Calculated properties

- orthorhombic TiTaMo$_2$Si$_8$ (space group C222, orthorhombic): optB88-vdW (remark: doubtful: it includes the strain energy of another functional's geometry) formation energy -0.29 eV atom⁻¹
- monoclinic WMoC (space group P2$_1$/c, monoclinic), (001) surface, 6.0 Å thick: DFT-LDA workfunction 4.21 eV
- trigonal Nb2WCN2 (space group P3m1, No. 156): PET-OMAD-S (machine-learned potential) Voigt–Reuss–Hill shear modulus 202.8 GPa, VRH-averaged elastic modulus E 502.1 GPa, second-order elastic constant C$_{11}$ 557.0 GPa, second-order elastic constant C$_{12}$ 184.2 GPa, second-order elastic constant C$_{13}$ 171.4 GPa, second-order elastic constant C$_{33}$ 717.7 GPa
- AlGaO3 (space group R32): DFT (PBEsol) cell length a 4.894 Å, cell length c 13.23 Å
- InGaSe2 (space group P63mc): PBE+D3 (remark: doubtful: it includes the strain energy of another functional's geometry) formation energy -0.54 eV atom⁻¹
- monoclinic ZrSnS$_4$ (space group P2/m, monoclinic): HSE03 computed band-gap energy 0.28 eV
- orthorhombic MoSeTe (space group Pmn2$_1$, orthorhombic), two-dimensional (2D) nanosheet, 2 layers thick: DFT-LDA (remark: doubtful) workfunction 4.59 eV
- AlAs, thin (110)-oriented layer, ~14 Å thick: DFT (PBEsol) cell length a 4.020 Å, unit cell dimension b 5.685 Å, ⟨d$_{NN}$⟩ 2.443 Å, thickness excluding van der Waals radii 12.47 Å
- rhombohedral ordered In$_{0.6}$Al$_{0.4}$P$_{0.4}$As$_{0.6}$ (space group R3m, rhombohedral): r2SCAN meta-GGA cell length a 4.139 Å, cell length c 50.66 Å, calculated density 4.541 g/cm^3, ⟨d$_{NN}$⟩ 2.471 Å, minimum distance between any two atoms 2.358 Å
- YIn2AlN4 (space group Pmm2): HSE06 hybrid DFT computed band-gap energy 1.14 eV
- cubic AlN (space group Fm$\bar{3}$m, cubic), (110) surface, 17.2 Å thick: DFT (PBEsol) CBM depth below vacuum 3.34 eV [experiment: AlN (wurtzite, P63mc): electron affinity 1.9 eV (298 K)]
- hexagonal LaAgCu (space group P$\bar{6}$m2, hexagonal), (11$\bar{2}$0) surface, 6.9 Å thick: MACE-MPA-0 (machine-learned potential) γ$_{surf}$ 0.87 J/m²
- wurtzite GaP (space group P6$_3$mc, hexagonal), (10$\bar{1}$0) surface, 13.4 Å thick: PBE+D3(BJ) VBM depth below vacuum 5.21 eV [experiment: GaP (F-43m): ionisation energy 6 eV (approximate)]
- WMoTe4 (space group Pmma): rev-vdW-DF2 cell length a 14.09 Å, unit cell dimension b 3.536 Å, cell length c 6.124 Å, calculated density 8.604 g/cm^3, ⟨d$_{NN}$⟩ 2.733 Å, average layer-to-layer distance 7.042 Å
- hexagonal LaPt$_5$ (space group P6/mmm, hexagonal): DFT (PBEsol) mean density of states in a window of roughly ±0.4 eV centred on E$_F$ 0.704 states/eV per atom
- cubic MgLaAuAl (space group F$\bar{4}$3m, cubic), (110) surface, 10.2 Å thick: revPBE (remark: doubtful: it includes the strain energy of another functional's geometry) γ$_{surf}$ 0.71 J/m²
- anti-Ruddlesden-Popper Sr$_4$Sb$_2$O, (100) surface, 9.9 Å thick: HSE06@PBE VBM depth below vacuum 3.14 eV
- HfSnSe4 (space group C2/m), sheet, 2 layers: PBE+D3(BJ) VBM depth below vacuum 5.73 eV
- monoclinic YNbO$_4$ (space group P2$_1$, monoclinic), Y$_{\mathrm{i}}^{0}$, 24-atom supercell, elemental reference states: DFT-LDA (remark: doubtful: it includes the strain energy of another functional's geometry) E$_f$ 0.84 eV
- monoclinic ordered Mg$_{0.75}$Cd$_{0.125}$Hg$_{0.125}$F$_2$ (space group C2/m, monoclinic): DFT (PBEsol) excess enthalpy over a mechanical mixture of P2/m Mg$_3$CdF$_8$ and P2/m Mg$_3$HgF$_8$ 0.746 meV atom⁻¹
- cubic ordered Ta$_{0.5}$Nb$_{0.5}$Co$_2$ (space group F$\bar{4}$3m, cubic), Vac$_{\mathrm{Nb}}^{0}$, periodic cell with 24 atoms: DFT (PBEsol) (remark: doubtful) net spin magnetisation per cell 4.771 Bohr magnetons, maximum local spin moment 0.395 Bohr magnetons
- Hf2GeSiO8 (space group I-4), neutral Hf vacancy (site 2 of 2), 24-atom cell, from the pure elements: DFT (PBE) (remark: doubtful: it includes the strain energy of another functional's geometry) E$_f$ 17.46 eV
- lacunar spinel V$_4$GaS$_8$ (space group F$\bar{4}$3m, cubic), (001) surface, 14.4 Å thick: r2SCAN meta-GGA (remark: doubtful) workfunction 5.25 eV
- orthorhombic In$_2$Ga$_5$P$_7$ (space group Imm2, orthorhombic): GFN1-xTB (tight binding) bulk modulus B 71 GPa